Within LDA, a neutral Ag vacancy (4-fold site) in Ag$_5$F$_3$Br$_2$ (C2/m) (30-atom cell, chemical potentials of the pure elements) (remark: doubtful: it includes the strain energy of another functional's geometry) is found to have a formation energy E$_f$ of 0.46 eV.